Computed values

BiSbP<sub>2</sub>S<sub>2</sub> in P1
functional: PBEsol+D3(BJ)
remark: doubtful: it includes the strain energy of another functional's geometry
energy of mixing from SbPS and BiPS in the P1 structure: 15.62 meV/atom